DFT results

[hybrid DFT (HSE06)] Mn3ReAl2 in Amm2 (remark: doubtful: it includes the strain energy of another functional's geometry): energy relative to the composition-weighted average of Mn2Al and Re2Al in their I4/mmm forms = 11.60 meV per atom